DFT results

DFT (r2SCAN) predicts that Hf2Pd9Cu (space group P4/mmm) (remark: metallic, and in good metals electrons carry most of the heat) has a B/G of 2.68, a longitudinal wave velocity of 4.68 km s⁻¹, a transverse speed of sound of 2.33 km s⁻¹, a vm of 2.62 km s⁻¹, a Debye temperature of 314 K and a minimum lattice thermal conductivity of 0.84 W/m·K.
r2SCAN+rVV10 gives Pt2Se3S (space group P-3m1) a B/G of 1.50, a longitudinal wave velocity of 3.16 km s⁻¹, a transverse speed of sound of 1.88 km s⁻¹, a vm of 2.08 km s⁻¹, a Debye temperature of 225 K and a minimum lattice thermal conductivity of 0.51 W/m·K.